Calculated properties

the Fe-Ga compound Fe<sub>13</sub>Ga<sub>3</sub> (space group Pm-3m) was studied in DFT (r2SCAN), where its largest atomic moment equals 2.79 μB, its magnetisation equals 2.01 T, its size of the spin polarisation at Fermi level equals 48 % and its lead of parallel spins over the best other order equals 111 meV per magnetic atom.
Within r2SCAN+rVV10, Ag<sub>2</sub>HgSnTeSe<sub>3</sub> (space group Cm) is found to have a bulk modulus of 39 GPa.
Al4TiO8 (space group C2/m) was studied in hybrid DFT (HSE06), where its volume equals 10.1 Å³ per atom.
Within r2SCAN+U, scandium molybdenum oxide (Sc<sub>3</sub>MoO<sub>6</sub>) (space group Ia-3) is found to have a formation energy of -3.45 eV per atom.
Within DFT (r2SCAN), AgHg2AlS4 (space group I-42m) is found to have a volume of 23.5 Å³ per atom.
scandium zirconium carbide (Sc<sub>5</sub>ZrC<sub>4</sub>) (space group C2/m) was studied in DFT (r2SCAN), where its shear modulus equals 89 GPa and its Young's modulus equals 215 GPa.
Within the study of adsorption in HSE06+D4 (starting from r2SCAN's structures), chalcopyrite CdSnP<sub>2</sub>(1 1 0) (slab: large) is found to have an adsorption energy of CO by HSE06+D4 of -0.76 eV.
The (111) surface of Nb3Ru4Zn (space group P4/mmm) was studied in DFT (r2SCAN), where its surface energy equals 2.56 J/m².